DFT (LDA) gives V2Ni5Pd in #139 (remark: doubtful: it includes the strain energy of another functional's geometry) a formation enthalpy of -0.14 eV/atom.
DFT-PBEsol predicts that Cs2RbIrO6 in Fm-3m has a formation enthalpy of -1.08 eV/atom.
DFT-r2SCAN predicts that NaNiO2 in #14 has a formation enthalpy of -1.40 eV/atom.
DFT-PBEsol predicts that Ca2IrZn6 in #164 has a formation enthalpy of -0.29 eV/atom.
DFT-PBEsol predicts that Sr4CaTe5 in #139 has a formation enthalpy of -1.72 eV/atom.
PET-OMAD-S (machine-learned potential) gives AgIn4AlTe8 in #111 a formation enthalpy of -0.27 eV/atom.
DFT (LDA) predicts that Mg2CdC3N6 in #12 has a formation enthalpy of -0.68 eV/atom.
DFT (LDA) predicts that Sc2SeTe in #166 has a formation enthalpy of -1.54 eV/atom.
PET-MAD-S 1.6 (machine-learned potential) predicts that InSc3N2As2 in #156 has a formation enthalpy of -0.91 eV/atom.
MACE-MPA-0 (machine-learned potential) predicts that HfTa3C2As2 in #156 has a formation enthalpy of -0.70 eV/atom.
AM05 predicts that Zr3N2 in #160 (remark: doubtful: it includes the strain energy of another functional's geometry) has a formation enthalpy of -1.42 eV/atom.
DFT-PBEsol predicts that Ba2SrSnO in #123 has a formation enthalpy of -1.52 eV/atom.
r2SCAN+D4 gives In3Al2AsSb4 in R3m a formation enthalpy of -0.25 eV/atom.
DFT-HSE06 gives MgLa2SnO6 in #148 a formation enthalpy of -2.87 eV/atom.
DFT (LDA) predicts that CaIrO3-type MgSiO3 (remark: doubtful: it includes the strain energy of another functional's geometry) has a formation enthalpy of -3.03 eV/atom. When MgSiO3 (phase not stated) is measured, the formation enthalpy is -370.2 kcal/mol (298 K).
PET-OMAD-S (machine-learned potential) gives Al2SnTe in #122 a formation enthalpy of -0.07 eV/atom.
SevenNet-l3i5 (machine-learned potential) gives InAlSb2 in #160 a formation enthalpy of -0.13 eV/atom.
DFT-HSE06 gives NbRu4Mo in #187 (remark: doubtful: it includes the strain energy of another functional's geometry) a formation enthalpy of -0.15 eV/atom.
r2SCAN+D3(BJ) gives CuScW2O8 in #15 a formation enthalpy of -2.44 eV/atom.
rVV10 predicts that TaOBr2I in C2/m has a formation enthalpy of -1.67 eV/atom.
PET-OMAD-S (machine-learned potential) gives CaAlAs in #139 a formation enthalpy of -0.71 eV/atom.
DFT-PBEsol gives Sr5S4Se in #12 a formation enthalpy of -2.18 eV/atom.
DFT-r2SCAN gives Ti4Ni3Cu in #47 a formation enthalpy of -0.26 eV/atom.
DFT (LDA) predicts that MoPtNi2 in #119 (remark: doubtful: it includes the strain energy of another functional's geometry) has a formation enthalpy of -0.21 eV/atom.